DFT results

- fluorinated rutile SnO2(110), with 9.3 F per nm², reaction Sn* + 4 F* + 4 Sn(acac)2(g) → Sn vacancy + Sn(acac)4(g) + 4 SnF(acac)(g) at a top Sn atom (originally bonded to 5 O and 1 F), 1.29 nm² cell: r2SCAN+rVV10 (remark: this method missed its lab check on which materials etch; sensitive to the slab's thickness) ΔE$_{overall}$ per atom removed 5.27 eV